Calculated properties

| Crystal | Symmetry | System | Theory | Remark | Result |
|---|---|---|---|---|---|
| rutile-type TiO₂ | - | P1 phase, (101) film, biaxial strain of +3% | r²SCAN+rVV10 | not checked against measurements | avg. bond distance for Ti 1.957 angstrom; shortest bond distance involving titanium 1.867 angstrom; effective number of neighbours coordinating titanium 5.6; maximum atomic displacement of Ti relative to its ideal position 0.15 angstrom; maximum atomic displacement of O relative to its ideal position 0.04 angstrom |
| rock-salt magnesium oxide | - | phosphorus on the magnesium site (PMg), q = +3, n_def = 1 × 10²⁰ cm⁻³, no scattering by free carriers | PBEsol (partly with r²SCAN force constants) + T-matrix and Boltzmann transport | the same calculation in r2SCAN missed its lab check on dopants that give free carriers; the defect's scattering is probably a little low | lattice thermal conductivity suppression (1 − κL/κL,0) at 300 K 23 %; thermal resistivity increment ΔW (300 K) 5.4 m K/kW |
| cubic Cu₂O (cuprous oxide) | Pn-3m | indium on the copper site (InCu) | r²SCAN with HSE06 band edges | such peaks were too low in GaN | photoluminescence peak energy for radiative recombination of a conduction-band electron with the defect in charge state +1 1.14 eV |
| unsupported 8-cation-layer HfO₂ (011) slab cleaved from the monoclinic P21/c phase | - | each surface carrying 4 added H₂O per 37 Å² | r²SCAN+rVV10 | not checked against measurements | ⟨q_Bader⟩ of cations in cation layer 1 (surface layer = 1, average of both faces) 2.68 e; ⟨q_Bader⟩ of cations in cation layer 2 (surface layer = 1, average of both faces) 2.66 e; ⟨q_Bader⟩ of cations in cation layer 3 (surface layer = 1, average of both faces) 2.65 e; ⟨q_Bader⟩ of cations in cation layer 4 (surface layer = 1, average of both faces) 2.65 e |
| Re on Mo's site in free-standing monolayer MoSi2N4 | - | - | HSE06 hybrid DFT | a shallow level, mostly set by the cell's size; depends on the cell's size; such values missed their lab check | (+/0) charge transition level above the VBM 1.73 eV; (+/0) charge transition level below the CBM 0.56 eV; vacuum-referenced (+1/0) charge transition level -4.07 eV |
| gas-phase oxidative addition of HCl to CoCl₂ to form CoHCl₃ | - | - | PBE0-D3(BJ)//ωB97X-D3(BJ) | the same calculation in ωB97M-V missed its lab check on transition metals' reaction enthalpies; spin-contaminated; a species has a lower, rearranged form | enthalpy of reaction at 298 K 197.5 kJ mol⁻¹ |
| vacant O site in amorphous In–Ga–Zn oxide (In:Ga:Zn = 10:1:1) | - | Fermi energy at EC, chemical potential set by ½O₂ | HISS | a learned potential made the glass; not checked against measurements | std. dev. of formation energy over sites, q = +2 0.72 eV |
| wurtzite zinc oxide | P6₃mc | silver–hydrogen defect pair (Ag_{Zn}–Hᵢ), charge 0, atom: O with 3 Zn at 1.92 to 1.95 Å and 1 Ag at 2.20 Å, 2.2 Å from the defect | HSE06 ΔSCF on r²SCAN geometries | such values missed their lab check | binding-energy shift of the O 1s photoemission peak from its position in the defect-free material -0.53 eV |
| F-covered W(110) (3.5 F atoms per nm² on the terrace) | - | etch step *WF3 + *F → WF4(g) (the W is an adatom, and takes F from the terrace), cell area 1.13 nm² | RPBE//r²SCAN+rVV10 | not checked against measurements | ΔE_rxn before desorption of the products 0.19 eV |
| pristine ruthenium (0001) substrate | - | surface Ru atom (bonded to 9 Ru, and to C of the adsorbate; level with the adsorbate-free surface's top heavy atom; one of 3 alike) beside intact adsorbed aniline, surface coverage 0.99 nm⁻² | r²SCAN on r²SCAN+rVV10 geometries | - | Bader atomic charge q(Ru) in the electronic ground state 0.08 e; Bader atomic charge q(Ru) in the core-hole final state, hole charge counted -0.21 e |
| bare Mo(110) | - | Ta atom (in Cl4Ta; bonded to 4 Cl, and to 4 Mo of the surface) of the adsorbed product of the step TaCl5 → TaCl4* + Cl*, coverage 0.89 per nm² | r²SCAN on r²SCAN+rVV10 geometries | the product may have lower forms | Bader atomic charge q(Ta) in the electronic ground state 1.36 e; Bader atomic charge q(Ta) in the core-hole final state, hole charge counted 0.87 e; increase in the adsorbate's Bader electron population with the core hole (an overestimate of the charge transfer) 1.33 |
| ZrO₂ + 6.25 at.% Al (cation basis), orthorhombic Pbca, antipolar, with 1.56% of O sites empty to balance the dopant charge | - | coherent with the (111) plane of the polar phase at +1% biaxial strain, in its own most stable orientation, one SQS supercell (Zr₃₀Al₂O₆₃) | r²SCAN+rVV10 | - | cell volume divided by the number of cation sites 33.91 Å3; mean of the two in-plane normal stresses (positive in tension) 5.4 GPa |